DFT results

r2SCAN run on Re at the Σ11 (113) symmetric tilt grain boundary about [1-10] in bcc Mo, one solute atom per 0.99 nm² (remark: only its sign was checked against measurements) finished: Δ(2γ_int) per solute atom in the Rice-Wang model, solute at its most stable site on either fracture surface (negative = embrittling) = 0.35 eV, segregation-induced change in ideal work of fracture per unit area, solute at its most stable site on either fracture surface = 0.06 J m-2
RPBE run on Mo replacing Si at the Σ11 (113)[1-10] STGB in fluorite-structure CoSi2, one solute atom per 0.94 nm² (remark: not checked against measurements; the fracture surfaces are metastable) finished: Δ(2γ_int) per solute atom in the Rice-Wang model, solute at its most stable site on either fracture surface (negative = embrittling) = -0.53 eV
r2SCAN run on fcc Rh symmetric tilt Σ5 (310)/[001] GB with Sn solute, one solute atom per 0.91 nm² (remark: only its sign was checked against measurements) finished: Δ(2γ_int) per solute atom in the Rice-Wang model, solute at its most stable site on either fracture surface (negative = embrittling) = -1.31 eV, segregation-induced change in ideal work of fracture per unit area, solute at its most stable site on either fracture surface = -0.23 J m-2
RPBE run on WSi2 (C11b) (211) twin boundary with S on Si sites, one solute atom per 0.85 nm² (remark: not checked against measurements) finished: Δ(2γ_int) per solute atom in the Rice-Wang model, solute at its most stable site on either fracture surface (negative = embrittling) = -1.75 eV
RPBE run on aluminum at the commensurate interface between Cu(111) and the Ta-terminated (0001) surface of trigonal Ta2N, one solute atom per 0.72 nm², matched at 13:9 surface cells, rotated by 13.9°, Ta2N strained by -1.2% and -1.2% (remark: the same calculation in r2SCAN missed its lab check; an idealized interface, with no sites tried inside the Ta2N; the conductor would break within itself first) finished: Δ(2γ_int) per solute atom in the Rice-Wang model, solute on the Cu fracture surface (negative = embrittling) = 0.09 eV
RPBE run on B at the coincidence interface of W(001) with TiN(001), one solute atom per 0.80 nm², matched at 8:9 surface cells, rotated by 45°, TiN strained by -0.2% and -0.2% (remark: the same calculation in r2SCAN missed its lab check; an idealized interface, with no sites tried inside the TiN) finished: Δ(2γ_int) per solute atom in the Rice-Wang model, solute on the TiN fracture surface (negative = embrittling) = 3.40 eV
PBEsol run on Mg segregated at the Σ3 (112)[1-10] symmetric tilt grain boundary in fcc Al, one solute atom per 0.78 nm² (remark: only its sign in r2SCAN was checked against measurements) finished: Rice-Wang strengthening energy per solute atom (positive = strengthening, negative = embrittling), solute left at its as-cleaved site = 0.00 eV
PBEsol run on substitutional S on Si sites at the MoSi2(110)/TaN(0001) interface (tetragonal MoSi2, Ta-terminated WC-type TaN), one solute atom per 0.71 nm², matched at 4:9 surface cells, rotated by 0.1°, TaN strained by 2.8% and 2.5% (remark: the same calculation in r2SCAN missed its lab check; an idealized interface, with no sites tried inside the TaN; the conductor would break within itself first) finished: Δ(2γ_int) per solute atom in the Rice-Wang model, solute on the MoSi2 fracture surface (negative = embrittling) = -1.04 eV
RPBE run on fcc Ir Σ5 (001) twist grain boundary containing S, one solute atom per 0.74 nm² (remark: only its sign in r2SCAN was checked against measurements) finished: Rice-Wang strengthening energy per solute atom (positive = strengthening, negative = embrittling), solute left at its as-cleaved site = -2.93 eV
RPBE run on Zr substituting for Al at the Σ9 (221)[1-10] symmetric tilt grain boundary in CsCl-type NiAl, one solute atom per 0.74 nm² (remark: not checked against measurements; the cut leaves faces that lie above the crystal's plain ones) finished: Δ(2γ_int) per solute atom in the Rice-Wang model, solute at its most stable site on either fracture surface (negative = embrittling) = 0.00 eV
r2SCAN run on S substituting for Si at the coincidence interface of tetragonal MoSi2(110) with Ru(0001), one solute atom per 1.24 nm², matched at 7:19 surface cells, rotated by 4.2°, Ru strained by 1.6% and 1.3% (remark: this method missed its lab check; an idealized interface, with no sites tried inside the Ru; the conductor would break within itself first) finished: Δ(2γ_int) per solute atom in the Rice-Wang model, solute on the MoSi2 fracture surface (negative = embrittling) = -1.42 eV, change in interfacial work of separation ΔW_sep per area, solute on the MoSi2 side after fracture = -0.18 J m-2
PBEsol run on Mn substituting for Al at the Σ3 (111)[1-10] symmetric tilt grain boundary in IrAl with the CsCl structure, one solute atom per 0.62 nm² (remark: not checked against measurements; the fracture surfaces are metastable) finished: Δ(2γ_int) per solute atom in the Rice-Wang model, solute at its most stable site on either fracture surface (negative = embrittling) = -0.04 eV
PBEsol run on MoSi2 (C11b) (211) twin boundary with Cu on Mo sites, one solute atom per 0.85 nm² (remark: not checked against measurements) finished: Δ(2γ_int) per solute atom in the Rice-Wang model, solute at its most stable site on either fracture surface (negative = embrittling) = -1.76 eV
PBEsol run on sulfur at the coincidence-lattice interface between Mo(110) and bcc Ta(110), one solute atom per 0.63 nm², matched at 9:8 surface cells, rotated by 19.5°, Ta strained by 1.1% and 1.1% (remark: the same calculation in r2SCAN missed its lab check; an idealized interface, with no sites tried inside the Ta; an atom of the conductor has entered the other material) finished: Δ(2γ_int) per solute atom in the Rice-Wang model, solute on the Mo fracture surface (negative = embrittling) = -3.15 eV
RPBE run on Cl-for-Ru substitution at the CSL interface of RuAl(110) and 3C-SiC(111) (Si-terminated), one solute atom per 1.64 nm², matched at 13:20 surface cells, rotated by 16.1°, SiC strained by 0.8% and -1.3% (remark: the same calculation in r2SCAN missed its lab check; an idealized interface, with no sites tried inside the SiC) finished: Δ(2γ_int) per solute atom in the Rice-Wang model, solute on the RuAl fracture surface (negative = embrittling) = -2.76 eV
RPBE run on Sc at the [1-210](10-11) STGB in hcp Ru (tilt axis [1-210], boundary plane (10-11)), one solute atom per 0.66 nm² (remark: only its sign in r2SCAN was checked against measurements) finished: Δ(2γ_int) per solute atom in the Rice-Wang model, solute at its most stable site on either fracture surface (negative = embrittling) = -1.11 eV
PBEsol run on Ru at the Rh(111)/α-quartz SiO2(0001) coincidence interface with O-terminated SiO2, one solute atom per 0.81 nm², matched at 13:4 surface cells, rotated by 13.9°, SiO2 strained by -1.5% and -1.5% (remark: the same calculation in r2SCAN missed its lab check; an idealized interface, with no sites tried inside the SiO2; the fracture surfaces are metastable; the bare oxygen-rich face may have a lower form) finished: Δ(2γ_int) per solute atom in the Rice-Wang model, solute on the Rh fracture surface (negative = embrittling) = 0.17 eV
RPBE run on Si solute atom at the [1-10]-axis Σ3 symmetric tilt CSL boundary on the (111) plane of bcc W, one solute atom per 0.70 nm² (remark: only its sign in r2SCAN was checked against measurements) finished: Rice-Wang strengthening energy per solute atom (positive = strengthening, negative = embrittling), solute left at its as-cleaved site = -0.51 eV
RPBE run on Mg at the coincidence interface of Ru(0001) with β-Si3N4(0001), one solute atom per 1.58 nm², matched at 25:3 surface cells, rotated by 30°, Si3N4 strained by 2.6% and 2.6% (remark: the same calculation in r2SCAN missed its lab check; an idealized interface, with no sites tried inside the Si3N4; includes a transfer of charge that parted faces wouldn't have) finished: Δ(2γ_int) per solute atom in the Rice-Wang model, solute on the Si3N4 fracture surface (negative = embrittling) = 0.00 eV
r2SCAN run on Mg segregant at the Ta-terminated Cu(111)/WC-type TaN(0001) coincidence interface, one solute atom per 0.66 nm², matched at 4:3 surface cells, rotated by 30°, TaN strained by -0.6% and -0.6% (remark: this method missed its lab check; an idealized interface, with no sites tried inside the TaN; the host has moments that may be an artifact; the conductor would break within itself first) finished: Δ(2γ_int) per solute atom in the Rice-Wang model, solute on the Cu fracture surface (negative = embrittling) = -0.56 eV, Δ(2γ_int), solute on the Cu fracture surface = -0.14 J m-2
RPBE run on Zr segregant at the coincidence interface between Cu(111) and β-Si3N4(0001), one solute atom per 0.50 nm², matched at 9:1 surface cells, rotated by 0°, Si3N4 strained by -0.3% and -0.3% (remark: the same calculation in r2SCAN missed its lab check; an idealized interface, with no sites tried inside the Si3N4; the conductor would break within itself first; the fracture surfaces are metastable) finished: Δ(2γ_int) per solute atom in the Rice-Wang model, solute on the Cu fracture surface (negative = embrittling) = 1.12 eV
RPBE run on interstitial F at the Si-terminated CoSi2(111)/Ta-terminated WC-type TaN(0001) coincidence interface, one solute atom per 0.86 nm², matched at 7:12 surface cells, rotated by 10.9°, TaN strained by -2.2% and -2.2% (remark: the same calculation in r2SCAN missed its lab check; an idealized interface, with no sites tried inside the TaN; the conductor would break within itself first) finished: Δ(2γ_int) per solute atom in the Rice-Wang model, solute on the CoSi2 fracture surface (negative = embrittling) = -2.40 eV
RPBE run on F sitting interstitially at the (011) twin boundary in TiSi2 (C54 structure), one solute atom per 1.13 nm², with a the shortest axis and c the longest (remark: not checked against measurements; the fracture surfaces are metastable) finished: Δ(2γ_int) per solute atom in the Rice-Wang model, solute at its most stable site on either fracture surface (negative = embrittling) = -3.63 eV
PBEsol run on Pd-doped Cu(111)/bcc Ta(110) coincidence interface, one solute atom per 0.78 nm², matched at 14:10 surface cells, rotated by 10.2°, Ta strained by 3.1% and -2.7% (remark: the same calculation in r2SCAN missed its lab check; an idealized interface, with no sites tried inside the Ta; the conductor would break within itself first) finished: Δ(2γ_int) per solute atom in the Rice-Wang model, solute on the Cu fracture surface (negative = embrittling) = 0.29 eV
PBEsol run on fcc Cu symmetric tilt Σ5 (310)/[001] GB with Se solute, one solute atom per 0.81 nm² (remark: only its sign in r2SCAN was checked against measurements) finished: Rice-Wang strengthening energy per solute atom (positive = strengthening, negative = embrittling), solute left at its as-cleaved site = -1.69 eV
PBEsol run on B in an interstitial site at the commensurate B20 CoSi(001)/TiN(111) interface with Ti termination on the TiN side, one solute atom per 1.15 nm², matched at 6:15 surface cells, rotated by 0°, TiN strained by 1.5% and -2.4% (remark: the same calculation in r2SCAN missed its lab check; an idealized interface, with no sites tried inside the TiN; the interface was relaxed in a higher electronic state; the conductor would break within itself first) finished: Δ(2γ_int) per solute atom in the Rice-Wang model, solute on the CoSi fracture surface (negative = embrittling) = 0.72 eV
r2SCAN run on interstitial B at the coincidence interface of Si-terminated NiSi2(111) with Ti-terminated TiN(111), one solute atom per 0.88 nm², matched at 7:12 surface cells, rotated by 10.9°, TiN strained by -2.8% and -2.8% (remark: this method missed its lab check; an idealized interface, with no sites tried inside the TiN; the conductor would break within itself first; a host atom has crossed to the other face) finished: Δ(2γ_int) per solute atom in the Rice-Wang model, solute on the TiN fracture surface (negative = embrittling) = -0.46 eV, change in interfacial work of separation ΔW_sep per area, solute on the TiN side after fracture = -0.08 J m-2
r2SCAN run on interfacial C in the Mo(110)/Al2O3(0001) coincidence interface (alpha polymorph of Al2O3, Al-terminated), one solute atom per 0.77 nm², matched at 11:4 surface cells, rotated by 7.1°, Al2O3 strained by 2.4% and -3.9% (remark: this method missed its lab check; an idealized interface, with no sites tried inside the Al2O3; the cell's two interfaces act on each other across the thin layer) finished: Δ(2γ_int) per solute atom in the Rice-Wang model, solute on the Mo fracture surface (negative = embrittling) = 0.21 eV, Δ(2γ_int), solute on the Mo fracture surface = 0.04 J m-2
r2SCAN run on S substituting for Cu at the metastable form of the Σ5 (310)[001] symmetric tilt grain boundary in θ-CuAl2, one solute atom per 0.91 nm² (remark: not checked against measurements) finished: Δ(2γ_int) per solute atom in the Rice-Wang model, solute at its most stable site on either fracture surface (negative = embrittling) = -0.76 eV, segregation-induced change in ideal work of fracture per unit area, solute at its most stable site on either fracture surface = -0.13 J m-2, E_seg^FS (substitutional in bulk CuAl2 → lowest-energy site on either fracture surface, negative = bound) = -2.23 eV
rev-vdW-DF2 run on S substituting for Si at the coincidence interface of Pnma NiSi(010) with two sheets of graphene, one solute atom per 1.13 nm², matched at 4:21 surface cells, rotated by 12.6°, graphene strained by 2.4% and 1% (remark: the same calculation in r2SCAN missed its lab check; an idealized interface, with no sites tried inside the graphene) finished: Δ(2γ_int) per solute atom in the Rice-Wang model, solute on the NiSi fracture surface (negative = embrittling) = -0.22 eV
PBEsol run on interstitial N at the metastable form of the coincidence interface of NiAl(110) with N-terminated wurtzite AlN(000-1), one solute atom per 0.93 nm², matched at 8:11 surface cells, rotated by 12.4°, AlN strained by 3.7% and -2.7% (remark: the same calculation in r2SCAN missed its lab check; an idealized interface, with no sites tried inside the AlN; the clean interface may be only metastable; the conductor would break within itself first; the fracture surfaces are metastable; includes a transfer of charge that parted faces wouldn't have) finished: Δ(2γ_int) per solute atom in the Rice-Wang model, solute on the AlN fracture surface (negative = embrittling) = -0.50 eV
RPBE run on Si-site As at the coincidence heterointerface of CoSi2(111) and cubic (3C) SiC(111) with both surfaces terminated by Si, one solute atom per 1.10 nm², matched at 9:13 surface cells, rotated by 13.9°, SiC strained by 1.5% and 1.5% (remark: the same calculation in r2SCAN missed its lab check; an idealized interface, with no sites tried inside the SiC; includes a transfer of charge that parted faces wouldn't have) finished: Δ(2γ_int) per solute atom in the Rice-Wang model, solute on the SiC fracture surface (negative = embrittling) = -1.14 eV